First-principles data

compound  case  theory  remark  result
amorphous SiO2 with 4.1×10¹⁴ OH/cm²  reaction C2F3O2* + H2O → CF3COOH + OH* at a full inhibitor layer of CF3COOH (bound by CF3COOH + OH* → C2O2F3* + H2O; 3.4 per nm²), lateral cell area: 1.45 nm²  HSE06-D3(BJ)//r²SCAN+rVV10  r2SCAN+rVV10 missed its lab check on layers' densities and losses; an unconfirmed saddle; one patch of a glass that a learned potential made; the slab has a lower form  activation barrier (from the adsorbed state) 0.77 eV; transition-state energy (relative to the separated reactants) 0.25 eV
bare W(110)  MoF6 adsorbed on a full inhibitor layer of (dimethylamino)trimethylsilane (bound by SiMe3(NMe2) → SiC5H14N* + ½ H2; 2.0 per nm²), 1.48 nm² cell, gas at 10 Pa  transition-state theory on r²SCAN+rVV10  not checked against measurements; with estimated vibrations  log10 of the equilibrium fractional coverage by the intact molecule, ignoring reactions (400 °C) 0.0
clean TiN (100) facet  H2 adsorbed on a full inhibitor layer of acetic acid (bound by AcOH → C2H3O2* + ½ H2; 5.6 per nm²), cell footprint 1.78 nm², gas pressure set to 10 Pa  transition-state theory on r²SCAN+rVV10  this method missed its lab check on layers' densities and losses  log10 of the equilibrium fractional coverage by the intact molecule, ignoring reactions (250 °C) -8.2
amorphous HfO2 with 6.7×10¹⁴ OH/cm²  reaction O-[C3H9Si]* + HfCp(OMe)3 → O-Hf(C5H5)(OMe)2* + [C3H9Si]OMe (HfCp(OMe)3 = (cyclopentadienyl)trimethoxohafnium) at a full inhibitor layer of (dimethylamino)trimethylsilane (bound by SiMe3(NMe2) + H* → SiC3H9* + C2H7N; 2.5 per nm²), less one molecule per cell,, cell footprint 1.19 nm², gas pressure set to 10 Pa  transition-state theory on ωB97M-V//r²SCAN+rVV10  not checked against measurements; from a constrained structure, not a true saddle; one patch of a glass that a learned potential made; with estimated vibrations  log10 of the rate constant of the reaction from the adsorbed state in s⁻¹ (250 °C) 1.3